DFT results

DFT-r2SCAN gives near-interface V_O in a HfO$_2$/SiO$_2$/Si(001) heterostructure (4.6 Å deep in a-HfO$_2$, measured from interface 3, the 2nd SiO$_2$/HfO$_2$ interface, 3-fold Hf-coordinated site) (remark: one site in one model; includes a wider rearrangement of the stack; not converged with the cell's size; a lower structure may be missing; the same calculation in HSE06 missed its lab check) a +2/0 trap level above the silicon valence band edge of 0.52 eV.